Calculations on the (0001) facet of hexagonal LaH₃O₃ (space group P6₃/m, No. 176) (5.7 Å thick layer) with hybrid DFT (HSE06) yield a distance between the film's outermost nuclei of 5.026 Å and a shortest distance between two atoms of 0.958 Å.
With hybrid DFT (HSE06), we obtain for the (0 1 0) facet of SrHOBr (space group C2/m, No. 12) (10.6 Å thick layer) a distance between the film's outermost nuclei of 9.221 Å and a shortest distance between two atoms of 0.956 Å.
Calculations on the (1 1 0) facet of CoCaLiH₆ (space group F-43m, No. 216) (7.1 Å thick layer) with hybrid DFT (HSE06) yield a distance between the film's outermost nuclei of 6.780 Å and a shortest distance between two atoms of 1.523 Å.
With DFT (r2SCAN), we obtain for the (10-10) facet of TlRbI₂ (space group R-3m, No. 166) (5.8 Å thick layer) (remark: doubtful: a label or description may not fit the structure that was computed) a distance between the film's outermost nuclei of 8.880 Å.
With hybrid DFT (HSE06), we obtain for the (110) surface of Rb2KCoH6 (space group Fm-3m) (5.9 Å film) a distance between the film's outermost nuclei of 4.510 Å and a shortest distance between two atoms of 1.527 Å.
With DFT (r2SCAN), we obtain for the (110) surface of Co4PtNi4 (space group I4/mmm) (10.6 Å film) a distance between the film's outermost nuclei of 8.896 Å.
Calculations on the (0 1 0) facet of MgSrH₄ (space group Cmc2₁, No. 36) (6.6 Å thick layer) with hybrid DFT (HSE06) yield a distance between the film's outermost nuclei of 5.268 Å and a shortest distance between two atoms of 1.853 Å.
Calculations on the (1 0 0) facet of HgLi₂HF₆ (space group C2/m, No. 12) (5.6 Å thick layer) with DFT (r2SCAN) yield a distance between the film's outermost nuclei of 4.336 Å and a shortest distance between two atoms of 1.040 Å.
With DFT (r2SCAN), we obtain for the (001) surface of K5HBr4 (space group I4/mmm) (16.0 Å film) a distance between the film's outermost nuclei of 12.83 Å and a shortest distance between two atoms of 3.008 Å.
Calculations on the (11-20) facet of GaRbPH (space group P3m1, No. 156) (5.9 Å thick layer) with hybrid DFT (HSE06) yield a distance between the film's outermost nuclei of 5.755 Å and a shortest distance between two atoms of 1.606 Å.
With DFT-PBEsol, we obtain for the (0 1 0) facet of Ni₅Fe₄ (space group Immm, No. 71) (13.2 Å thick layer) (remark: doubtful: a label or description may not fit the structure that was computed) a distance between the film's outermost nuclei of 12.00 Å.
With DFT-PBEsol, we obtain for the (001) surface of K2PuCl6 (space group C2/m) (12.0 Å film) (remark: doubtful: the cells may differ in a second way, such as a distortion that only some of them made, so their differences needn't come from the stated change) a distance between the film's outermost nuclei of 9.097 Å.